- HfTiS2Se2, sheet, +0.8% biaxial strain in its plane: optB86b-vdW electron affinity 5.6 eV
- MnFePt3Ni3 (P-4m2, No. 115), biaxially strained by +1.5% in the (001) plane: PBE strain normal to the (001) plane -1.657 %